| Formula | Space group | Functional | Result |
|---|---|---|---|
| KAuI₃ | P2₁/c | r2SCAN+rVV10 | density 5.31 g/cc; atomisation energy per atom 2.53 eV/atom |
| YFe₆Ge₆ | P6/mmm | r2SCAN | density 7.68 g/cc; decomposition energy ΔE_d (compound minus competing phases) 4 meV atom⁻¹; atomisation energy per atom 4.47 eV/atom; DOS at the Fermi level 0.41 per eV per atom |